r2SCAN meta-GGA predicts that cubic NiRu3Al4 (Im-3m, cubic) has a volume of 12.9 Å³/atom.
r2SCAN meta-GGA predicts that the (110) tetragonal Fe8Co surface (I4/mmm, tetragonal) has a specific surface energy of 2.57 J/m2.